DFT results

Task: estimate the GGA-PBEsol result for Sc_Mg in layered hexagonal MgMoN2 (1 in 8) (remark: doubtful: the moment doesn't fit the electron count, so bands are partly filled on this k-mesh).
Answer: total spin moment per cell 0.626 Bohr magnetons and highest spin moment of any atom 0.067 Bohr magnetons

Task: estimate the GGA-PBEsol result for the intermetallic CoCu2Al3 (11-20) surface [P3m1, trigonal] (6.8 Å film).
Answer: net magnetic moment μ 0.13 Bohr magnetons per atom